We ran GGA-PBE on MgPd3 (Cmmm) (remark: doubtful: the average over energy may be far from the value at the Fermi level itself, and can even change the other way) and found that its mean density of states in a window of roughly ±0.2 eV centred on EF is 0.671 states/eV per atom and its average vF is 4.266 10⁵ m/s.